crystal & symmetry & functional & energy of mixing from GeSi5 and CSi5 in the C2/m structure [meV/atom] \\
\hline
monoclinic GeCSi$_{10}$ & Cm & DFT-LDA & -3.005 \\